Calculated properties

rock-salt NbC [Fm-3m], (001) surface, 17.9 Å film by SevenNet-l3i5 (machine-learned potential) => surface energy 1.6 J/m² [expt.: NbC (Fm-3m): mean surface energy = 2.35 J/m²]
Cu₂Co(001) surface [I4/mmm, no. 139], 22.5 Å slab by PBE => net magnetic moment 0.5 μB per atom
willemite-II Si3N4 [I-43d], neutral N vacancy, 28-atom cell by PBEsol => net spin moment of the cell 1 μB, largest spin moment on one atom 0.093 μB
aluminum nitride, thin film exposing the (101̄0) face, about 8 Å thick, with boron in place of the outermost aluminum by PBE => electron affinity 3.1 eV